{"formula": "film of Hf5Si3 on Si (001)", "xc": "r2SCAN with HSE06 band edges", "electron barrier [eV]": 0.266, "hole barrier [eV]": 0.853}
{"formula": "In (101)/SrHfO3 (001) interface", "xc": "r2SCAN+rVV10 with HSE06 band edges", "remark": "this method failed a lab check: a barrier's change between two metals on one substrate", "electron barrier [eV]": 1.75, "hole barrier [eV]": 3.99}
{"formula": "TaSi2 (10-10)/CaO (100) interface, lattice match 2", "xc": "r2SCAN+rVV10 with HSE06 band edges", "remark": "this method failed a lab check: a barrier's change between two metals on one substrate", "electron barrier [eV]": 1.75, "hole barrier [eV]": 3.57}
{"formula": "Ag2F (01-11)/NaCl (100) interface", "xc": "r2SCAN+rVV10 with HSE06 band edges", "remark": "this method failed a lab check: a barrier's change between two metals on one substrate", "electron barrier [eV]": 3.17, "hole barrier [eV]": 3.51}